First-principles data

Compound & Space group & System & Method & Result \\
\hline
YAg$_6$Al$_4$ & P-6m2, #187 & V$_\text{Al}^{0}$ defect (10-fold site), 33-atom supercell & r2SCAN & average outward displacement of the defect's nearest neighbors -0.107 Å; maximum host-atom displacement Δr$_{max}$ 0.701 Å \\
TaAu$_5$(100) slab & C2/m, #12 & film 11.9 angstroms in thickness & HISS & computed E$_g$ 0.00 eV \\
PdNi$_5$(10-10) slab & P-3m1, #164 & film 11.0 angstroms in thickness & r2SCAN & DOS within ~0.2 eV of E$_F$ 0.997 states/eV per atom; spin polarization P close to the Fermi level -70.37 %; max. atomic spin moment m$_s$ 1.005 Bohr magnetons \\
ScVO4 & Cmcm & Nb substituting for V, 1 in 6 & r2SCAN & substitution energy -0.50 eV \\
Mn$_2$NiO$_8$ & - & Fe$_\text{Mn}$ defect in a sheet, 1 in every 6 substituted & PBEsol+U & work function 7.36 eV \\
MgNbRuAl(110) slab & F-43m, #216 & film 4.4 angstroms in thickness & r2SCAN & surface formation energy 1.84 J/m² \\
NiGaSn$_2$O$_6$ & R3, #146 & - & BLYP & DOS within ~0.4 eV of E$_F$ 0.247 states/eV per atom; spin polarization P close to the Fermi level -73.91 %; max. atomic spin moment m$_s$ 1.355 Bohr magnetons \\
RuAl$_6$ & Cmcm, #63 & - & AM05 & DOS within ~0.4 eV of E$_F$ 0.279 states/eV per atom \\